First-principles data

Within GGA-PBE, orthorhombic CsCu₂Br₃ [No. 63] (remark: without LO-TO splitting) is found to have a highest-frequency Γ mode without LO–TO splitting of 172 cm⁻¹.
Within LDA, B2 VFe (-1.5% biaxial strain in the (001) plane, other dimensions held) is found to have a net magnetization of 0.34 μB/atom. As measured, unstrained VFe (CuZn type, Pm-3m) has a saturation moment per atom of 0.49 μB (0 K, ordered state).